a collision-limit estimate on CCSD(T)//PBE0-D3(BJ) run on gas-phase reaction [La(NH2)3]2 → 2 La(NH2)3 (remark: not checked against measurements) finished: log10 of the upper limit to the high-pressure-limit rate constant (s⁻¹) at 200 °C = -8.4, log10 of the upper limit to the high-pressure-limit rate constant (s⁻¹) at 300 °C = -3.6, log10 of the upper limit to the high-pressure-limit rate constant (s⁻¹) at 400 °C = -0.2
a collision-limit estimate on PBE0-D3(BJ) run on gas-phase reaction Zn(allyl)2 → Zn(allyl) + allyl (remark: not checked against measurements) finished: log10 of the upper limit to the high-pressure-limit rate constant (s⁻¹) at 200 °C = -4.3, log10 of the upper limit to the high-pressure-limit rate constant (s⁻¹) at 300 °C = -0.2, log10 of the upper limit to the high-pressure-limit rate constant (s⁻¹) at 400 °C = 2.8
a collision-limit estimate on ωB97M(2)//PBE0-D3(BJ) run on gas-phase reaction TiF3Cl → TiF2Cl + F (remark: not checked against measurements) finished: log10 of the upper limit to the high-pressure-limit rate constant (s⁻¹) at 200 °C = -42.0, log10 of the upper limit to the high-pressure-limit rate constant (s⁻¹) at 300 °C = -31.6, log10 of the upper limit to the high-pressure-limit rate constant (s⁻¹) at 400 °C = -24.3
a collision-limit estimate on ωB97M-V//PBE0-D3(BJ) run on the gas-phase reaction SeCl(SMe) → SeCl + SMe (remark: not checked against measurements) finished: log10 of the upper limit to the high-pressure-limit rate constant (s⁻¹) at 200 °C = -8.4, log10 of the upper limit to the high-pressure-limit rate constant (s⁻¹) at 300 °C = -3.9, log10 of the upper limit to the high-pressure-limit rate constant (s⁻¹) at 400 °C = -0.8
a collision-limit estimate on r²SCAN-D4//PBE0-D3(BJ) run on gas-phase reaction BH2(NH2) → BH(NH2) + H (remark: not checked against measurements) finished: log10 of the upper limit to the high-pressure-limit rate constant (s⁻¹) at 200 °C = -29.5, log10 of the upper limit to the high-pressure-limit rate constant (s⁻¹) at 300 °C = -21.4, log10 of the upper limit to the high-pressure-limit rate constant (s⁻¹) at 400 °C = -15.6
a collision-limit estimate on ωB97M-V//PBE0-D3(BJ) run on gas-phase reaction GeMe3(Me-amd) → GeMe2(Me-amd) + Me, Me-amd: N,N'-dimethylacetamidinato (remark: not checked against measurements) finished: log10 of the upper limit to the high-pressure-limit rate constant (s⁻¹) at 200 °C = -17.9, log10 of the upper limit to the high-pressure-limit rate constant (s⁻¹) at 300 °C = -11.5, log10 of the upper limit to the high-pressure-limit rate constant (s⁻¹) at 400 °C = -7.0
a collision-limit estimate on ωB97M(2)//PBE0-D3(BJ) run on gas-phase reaction [Al(SiMe3)3]2 → 2 Al(SiMe3)3 (remark: not checked against measurements) finished: log10 of the upper limit to the high-pressure-limit rate constant (s⁻¹) at 200 °C = 12.1
a collision-limit estimate on r²SCAN-D4//PBE0-D3(BJ) run on gas-phase reaction GaCl2(acac) → GaCl(acac) + Cl, acac: acetylacetonato (remark: not checked against measurements) finished: log10 of the upper limit to the high-pressure-limit rate constant (s⁻¹) at 200 °C = -30.2, log10 of the upper limit to the high-pressure-limit rate constant (s⁻¹) at 300 °C = -21.9, log10 of the upper limit to the high-pressure-limit rate constant (s⁻¹) at 400 °C = -16.1
a collision-limit estimate on PBE0-D3(BJ) run on gas-phase reaction Ba(nacnac)2 → Ba(nacnac) + nacnac, nacnac: N,N'-dimethyl-2,4-pentanediiminato (remark: not checked against measurements) finished: log10 of the upper limit to the high-pressure-limit rate constant (s⁻¹) at 200 °C = -18.9, log10 of the upper limit to the high-pressure-limit rate constant (s⁻¹) at 300 °C = -12.0, log10 of the upper limit to the high-pressure-limit rate constant (s⁻¹) at 400 °C = -7.2
a collision-limit estimate on PBE0-D3(BJ) run on the gas-phase reaction Sn(OMe)4 → Sn(OMe)3 + OMe (remark: not checked against measurements) finished: log10 of the upper limit to the high-pressure-limit rate constant (s⁻¹) at 200 °C = -11.4, log10 of the upper limit to the high-pressure-limit rate constant (s⁻¹) at 300 °C = -6.0, log10 of the upper limit to the high-pressure-limit rate constant (s⁻¹) at 400 °C = -2.3
a collision-limit estimate on r²SCAN-D4//PBE0-D3(BJ) run on gas-phase reaction GeMe2F2 → GeMe2F + F (remark: not checked against measurements) finished: log10 of the upper limit to the high-pressure-limit rate constant (s⁻¹) at 200 °C = -43.0, log10 of the upper limit to the high-pressure-limit rate constant (s⁻¹) at 300 °C = -32.4, log10 of the upper limit to the high-pressure-limit rate constant (s⁻¹) at 400 °C = -25.0
a collision-limit estimate on PBE0-D3(BJ) run on gas-phase reaction TiCl3(dmp) → TiCl3 + dmp, dmp: 3-dimethylaminopropyl (remark: not checked against measurements) finished: log10 of the upper limit to the high-pressure-limit rate constant (s⁻¹) at 200 °C = -7.4, log10 of the upper limit to the high-pressure-limit rate constant (s⁻¹) at 300 °C = -2.4, log10 of the upper limit to the high-pressure-limit rate constant (s⁻¹) at 400 °C = 1.0
a collision-limit estimate on PBE0-D3(BJ) run on gas-phase reaction Rh(allyl)(CO)3 → Rh(allyl)(CO)2 + CO (remark: not checked against measurements; at the collision or kT/h limit) finished: log10 of the upper limit to the high-pressure-limit rate constant (s⁻¹) at 300 °C = 13.1, log10 of the upper limit to the high-pressure-limit rate constant (s⁻¹) at 400 °C = 13.1
a collision-limit estimate on ωB97M(2)//PBE0-D3(BJ) run on gas-phase reaction As(iPr)3 → As(iPr)2 + iPr (remark: not checked against measurements) finished: log10 of the upper limit to the high-pressure-limit rate constant (s⁻¹) at 200 °C = -7.1, log10 of the upper limit to the high-pressure-limit rate constant (s⁻¹) at 300 °C = -2.3, log10 of the upper limit to the high-pressure-limit rate constant (s⁻¹) at 400 °C = 1.1
a collision-limit estimate on CCSD(T)//PBE0-D3(BJ) run on the gas-phase reaction HfEt → Hf + Et (remark: not checked against measurements; spin-orbit coupling is treated only roughly) finished: log10 of the upper limit to the high-pressure-limit rate constant (s⁻¹) at 200 °C = -8.9, log10 of the upper limit to the high-pressure-limit rate constant (s⁻¹) at 300 °C = -4.5, log10 of the upper limit to the high-pressure-limit rate constant (s⁻¹) at 400 °C = -1.4
a collision-limit estimate on CCSD(T)//PBE0-D3(BJ) run on the gas-phase reaction Ta(iPr)F4 → TaF4 + iPr (remark: not checked against measurements) finished: log10 of the upper limit to the high-pressure-limit rate constant (s⁻¹) at 200 °C = -10.3, log10 of the upper limit to the high-pressure-limit rate constant (s⁻¹) at 300 °C = -5.1, log10 of the upper limit to the high-pressure-limit rate constant (s⁻¹) at 400 °C = -1.5
a collision-limit estimate on CCSD(T)//PBE0-D3(BJ) run on gas-phase reaction GeF2(OH)2 → GeF(OH)2 + F (remark: not checked against measurements) finished: log10 of the upper limit to the high-pressure-limit rate constant (s⁻¹) at 200 °C = -41.8, log10 of the upper limit to the high-pressure-limit rate constant (s⁻¹) at 300 °C = -31.5, log10 of the upper limit to the high-pressure-limit rate constant (s⁻¹) at 400 °C = -24.3
a collision-limit estimate on CCSD(T)//PBE0-D3(BJ) run on gas-phase reaction NbCl4(SH) → NbCl4 + SH (remark: not checked against measurements) finished: log10 of the upper limit to the high-pressure-limit rate constant (s⁻¹) at 200 °C = -5.4, log10 of the upper limit to the high-pressure-limit rate constant (s⁻¹) at 300 °C = -1.4, log10 of the upper limit to the high-pressure-limit rate constant (s⁻¹) at 400 °C = 1.4
a collision-limit estimate on PBE0-D3(BJ) run on the gas-phase reaction GaCl(OiPr)2 → GaCl(OiPr) + OiPr (remark: not checked against measurements) finished: log10 of the upper limit to the high-pressure-limit rate constant (s⁻¹) at 200 °C = -18.5, log10 of the upper limit to the high-pressure-limit rate constant (s⁻¹) at 300 °C = -11.7, log10 of the upper limit to the high-pressure-limit rate constant (s⁻¹) at 400 °C = -7.0
a collision-limit estimate on ωB97M(2)//PBE0-D3(BJ) run on gas-phase reaction Si(allyl)Me3 → SiMe3 + allyl (remark: not checked against measurements) finished: log10 of the upper limit to the high-pressure-limit rate constant (s⁻¹) at 200 °C = -17.4, log10 of the upper limit to the high-pressure-limit rate constant (s⁻¹) at 300 °C = -11.1, log10 of the upper limit to the high-pressure-limit rate constant (s⁻¹) at 400 °C = -6.6
a collision-limit estimate on ωB97M-V//PBE0-D3(BJ) run on gas-phase reaction GeMe3(nPr) → GeMe3 + nPr (remark: not checked against measurements) finished: log10 of the upper limit to the high-pressure-limit rate constant (s⁻¹) at 200 °C = -15.7, log10 of the upper limit to the high-pressure-limit rate constant (s⁻¹) at 300 °C = -9.4, log10 of the upper limit to the high-pressure-limit rate constant (s⁻¹) at 400 °C = -5.1
a collision-limit estimate on r²SCAN-D4//PBE0-D3(BJ) run on gas-phase reaction MnEt(CO)5 → MnEt(CO)4 + CO (remark: not checked against measurements) finished: log10 of the upper limit to the high-pressure-limit rate constant (s⁻¹) at 200 °C = 5.4, log10 of the upper limit to the high-pressure-limit rate constant (s⁻¹) at 300 °C = 7.5, log10 of the upper limit to the high-pressure-limit rate constant (s⁻¹) at 400 °C = 9.0
a collision-limit estimate on CCSD(T)//PBE0-D3(BJ) run on gas-phase reaction Fe(CO)4(NH3) → Fe(CO)3(NH3) + CO (remark: not checked against measurements; a ground state's spin is unsure; the program warned about an electronic state; a large T1 diagnostic) finished: log10 of the upper limit to the high-pressure-limit rate constant (s⁻¹) at 200 °C = 4.8, log10 of the upper limit to the high-pressure-limit rate constant (s⁻¹) at 300 °C = 7.3, log10 of the upper limit to the high-pressure-limit rate constant (s⁻¹) at 400 °C = 9.1
a collision-limit estimate on ωB97M(2)//PBE0-D3(BJ) run on gas-phase reaction SiCl(OMe)3 → SiCl(OMe)2 + OMe (remark: not checked against measurements) finished: log10 of the upper limit to the high-pressure-limit rate constant (s⁻¹) at 200 °C = -37.0, log10 of the upper limit to the high-pressure-limit rate constant (s⁻¹) at 300 °C = -27.1, log10 of the upper limit to the high-pressure-limit rate constant (s⁻¹) at 400 °C = -20.2
a collision-limit estimate on CCSD(T)//PBE0-D3(BJ) run on gas-phase reaction [Al(vinyl)Cl2]2 → 2 Al(vinyl)Cl2 (remark: not checked against measurements) finished: log10 of the upper limit to the high-pressure-limit rate constant (s⁻¹) at 200 °C = 6.4, log10 of the upper limit to the high-pressure-limit rate constant (s⁻¹) at 300 °C = 8.7, log10 of the upper limit to the high-pressure-limit rate constant (s⁻¹) at 400 °C = 10.3
a collision-limit estimate on CCSD(T)//PBE0-D3(BJ) run on gas-phase reaction Si(CH2Ph)F3 → SiF3 + CH2Ph (remark: not checked against measurements) finished: log10 of the upper limit to the high-pressure-limit rate constant (s⁻¹) at 200 °C = -21.0, log10 of the upper limit to the high-pressure-limit rate constant (s⁻¹) at 300 °C = -13.9, log10 of the upper limit to the high-pressure-limit rate constant (s⁻¹) at 400 °C = -8.9
a collision-limit estimate on CCSD(T)//PBE0-D3(BJ) run on gas-phase reaction In(NCO)3 → In(NCO)2 + NCO (remark: not checked against measurements) finished: log10 of the upper limit to the high-pressure-limit rate constant (s⁻¹) at 200 °C = -19.5, log10 of the upper limit to the high-pressure-limit rate constant (s⁻¹) at 300 °C = -12.8, log10 of the upper limit to the high-pressure-limit rate constant (s⁻¹) at 400 °C = -8.1
a collision-limit estimate on CCSD(T)//PBE0-D3(BJ) run on gas-phase reaction LaCp3(CO) → LaCp3 + CO (remark: not checked against measurements; at the collision or kT/h limit) finished: log10 of the upper limit to the high-pressure-limit rate constant (s⁻¹) at 300 °C = 13.1
a collision-limit estimate on r²SCAN-D4//PBE0-D3(BJ) run on gas-phase reaction HfCl3(OEt) → HfCl3 + OEt (remark: not checked against measurements) finished: log10 of the upper limit to the high-pressure-limit rate constant (s⁻¹) at 200 °C = -35.3, log10 of the upper limit to the high-pressure-limit rate constant (s⁻¹) at 300 °C = -25.8, log10 of the upper limit to the high-pressure-limit rate constant (s⁻¹) at 400 °C = -19.1
a collision-limit estimate on ωB97M(2)//PBE0-D3(BJ) run on gas-phase reaction GaBr3(thf) → GaBr3 + THF, thf: tetrahydrofuran (remark: not checked against measurements) finished: log10 of the upper limit to the high-pressure-limit rate constant (s⁻¹) at 200 °C = 6.0, log10 of the upper limit to the high-pressure-limit rate constant (s⁻¹) at 300 °C = 8.2, log10 of the upper limit to the high-pressure-limit rate constant (s⁻¹) at 400 °C = 9.7
a collision-limit estimate on r²SCAN-D4//PBE0-D3(BJ) run on the gas-phase reaction BMeF2 → BMeF + F (remark: not checked against measurements) finished: log10 of the upper limit to the high-pressure-limit rate constant (s⁻¹) at 200 °C = -59.9, log10 of the upper limit to the high-pressure-limit rate constant (s⁻¹) at 300 °C = -46.4, log10 of the upper limit to the high-pressure-limit rate constant (s⁻¹) at 400 °C = -36.9
a collision-limit estimate on PBE0-D3(BJ) run on gas-phase reaction Li(acnac) → Li + acnac, acnac: 4-methylamino-3-penten-2-onato (remark: not checked against measurements) finished: log10 of the upper limit to the high-pressure-limit rate constant (s⁻¹) at 200 °C = -28.8, log10 of the upper limit to the high-pressure-limit rate constant (s⁻¹) at 300 °C = -20.8, log10 of the upper limit to the high-pressure-limit rate constant (s⁻¹) at 400 °C = -15.2